First-principles data

Formula	System	Functional	Remark	Result
N at the coincidence interface of Ru(0001) with N-terminated wurtzite AlN(000-1)	one solute atom per 0.76 nm², matched at 4:3 surface cells, rotated by 30°, AlN strained by 0.5% and 0.5%	DFT (r2SCAN)	not checked against measurements; an idealized interface, with no sites tried inside the AlN	E_seg^FS, interstitial solute from bulk Ru to the Ru fracture surface (negative = bound) -3.11 eV
B at the (11-24)[1-100] symmetric tilt grain boundary in hcp Ru	one solute atom per 0.65 nm²	DFT (r2SCAN)	not checked against measurements; the host has moments that may be an artifact	solute energy at the most stable free-surface site on either side of the fracture, relative to interstitial solution in bulk Ru (negative = segregates) -1.95 eV
C segregated to the coincidence interface between Ru(0001) and Ta-terminated TaN(0001) in the WC structure	areal solute density 1/1.01 nm⁻², commensurate 16:13 surface cells, θ = 13.9°, ε(TaN) = 2.2%, 2.2%	DFT (r2SCAN)	not checked against measurements; an idealized interface, with no sites tried inside the TaN; the host has moments that may be an artifact; the conductor would break within itself first	ΔE_FS of an interstitial solute, bulk Ru site to TaN fracture surface (negative if bound) -2.50 eV
C at the Ru(0001)/bilayer graphene coincidence interface	1 solute per 0.82 nm², 13:16 surface-cell coincidence, twist 13.9°, graphene strain -1% and -1%	r2SCAN+rVV10	not checked against measurements; an idealized interface, with no sites tried inside the graphene; may not be fully relaxed	free-surface segregation energy from an interstitial site in bulk Ru (negative if bound) (solute on the graphene fracture surface) 4.85 eV